First-principles data

crystal	case	functional	remark	F-H bond length within the adsorbate [Å]
HF adsorbed on Al-terminated γ-TiAl(110) precovered with 21.2 F per nm²	1.37 nm² cell	rev-vdW-DF2	the surface itself rearranges; an adsorbed state may be short-lived; the layer has a lower arrangement that the search missed; may include a further rebuilding of the surface; the layer is metastable	0.96